Calculated properties

| crystal | space group | theory | remark | net spin moment [μB/atom] |
|---|---|---|---|---|
| Lu7P3S6 | P-31m | r2SCAN meta-GGA | - | 0.0 |
| orthorhombic Y2FeC4 | Ibam, no. 72 | DFT (PBE) | - | 0.0 |
| rhombohedral ReSbO6 | R-3, no. 148 | r2SCAN meta-GGA | - | 0.0 |
| cubic KSrMo2O6 | F-43m, no. 216 | r²SCAN+U | - | 0.0 |
| Zn2CrO4 | Fd-3m | r²SCAN+U | - | 0.0 |
| rhombohedral V2(BO3)(CO3) | R32, no. 155 | r2SCAN meta-GGA | - | 0.5 |
| triclinic Li6Ge3IrO12 | P1, no. 1 | r2SCAN meta-GGA | - | 0.0 |
| monoclinic Ba5Lu2Hf5O18 | Pm, no. 6 | HSE06 hybrid DFT | - | 0.0 |
| triclinic Tl2Ba3Fe3O12 | P1, no. 1 | r²SCAN+U | - | 0.0 |
| cubic LiPd2Al | Fm-3m, no. 225 | DFT (PBE) | - | 0.0 |
| rhombohedral BiBO3 | R32, no. 155 | r²SCAN+rVV10 | - | 0.0 |
| monoclinic Ti3VO6 | C2, no. 5 | r²SCAN+U+rVV10 | the magnetic order is undecided | 0.0 |
| monoclinic AgFeCl5 | C2/m, no. 12 | r²SCAN+rVV10 | - | 0.6 |
| triclinic NaBS2O8 | P1, no. 1 | r2SCAN meta-GGA | - | 0.0 |
| K3Ni2F8 | Pmma | HSE06 hybrid DFT | - | 0.0 |
| monoclinic K2Tl3Mo2I11 | C2/m, no. 12 | r²SCAN+rVV10 | - | 0.0 |